DFT results

orthorhombic Si in Imma, No. 74 by r²SCAN -> density 2.28 g/cm³, energy above competing phases 38 meV/atom, cohesive energy 4.63 eV/atom; vs measured: Si (Fd-3m): density 2.33 g/cm³ (bulk), cohesive energy 450 kJ/mol (heat of vaporisation)
MoTe in P63/m by r²SCAN -> density 6.37 g/cm³, energy above competing phases -12 meV/atom, cohesive energy 4.23 eV/atom, states at Fermi level 0.34 per eV per atom
orthorhombic Cs$_2$BiSb in P2$_1$2$_1$2$_1$, No. 19 by r²SCAN -> density 4.95 g/cm³, energy above competing phases -1 meV/atom, cohesive energy 2.12 eV/atom
orthorhombic ScW$_2$N$_4$ in Pnnm, No. 58 by r²SCAN -> density 9.80 g/cm³, energy above competing phases -22 meV/atom, cohesive energy 6.63 eV/atom, states at Fermi level 0.32 per eV per atom
cubic Ac$_3$Au$_3$Sb$_4$ in I$\bar{4}$3d, No. 220 by r²SCAN -> density 10.23 g/cm³, energy above competing phases -90 meV/atom, cohesive energy 4.18 eV/atom
ZnTiN2 in P-4m2 by r²SCAN -> density 4.92 g/cm³, energy above competing phases 22 meV/atom, cohesive energy 4.98 eV/atom
Li2MgSe2 in P42/nmc by r2SCAN+rVV10 -> density 3.10 g/cm³, energy above competing phases 58 meV/atom, cohesive energy 3.48 eV/atom
monoclinic BiSbSe$_3$S in Cm, No. 8 by r2SCAN+rVV10 -> density 6.20 g/cm³, energy above competing phases 9 meV/atom, cohesive energy 3.06 eV/atom
rhombohedral LiNO3 in R-3c, rhombohedral by rev-vdW-DF2 -> density 2.39 g/cm³, energy above competing phases -267 meV/atom; vs measured: density 2.38 g/cm³ (hexagonal)
cubic PtZn$_3$ in Pm$\bar{3}$m, No. 221 by r²SCAN -> density 11.63 g/cm³, energy above competing phases 46 meV/atom, cohesive energy 2.92 eV/atom, states at Fermi level 0.26 per eV per atom
AlCr3RhO12 in R-3 by r2SCAN+U -> density 3.31 g/cm³, energy above competing phases 3 meV/atom
monoclinic Zr$_2$TiO$_6$ in P2$_1$/c, No. 14 by r²SCAN -> density 5.30 g/cm³, energy above competing phases 40 meV/atom, cohesive energy 7.24 eV/atom
cubic HfNiGe in F$\bar{4}$3m, No. 216 by r2SCAN+rVV10 -> density 10.54 g/cm³, energy above competing phases -88 meV/atom, cohesive energy 6.03 eV/atom
orthorhombic SrB$_2$O$_4$ in Pbcn, No. 60 by r2SCAN+rVV10 -> density 3.41 g/cm³, energy above competing phases 16 meV/atom, cohesive energy 6.63 eV/atom
monoclinic KTlSc$_3$Te$_6$ in C2, No. 5 by PBEsol -> density 5.36 g/cm³, energy above competing phases 24 meV/atom, states at Fermi level 0.21 per eV per atom
monoclinic RbKBa$_2$Ti$_2$Nb$_2$O$_{12}$ in Pm, No. 6 by r²SCAN -> density 5.50 g/cm³, energy above competing phases 17 meV/atom, cohesive energy 6.17 eV/atom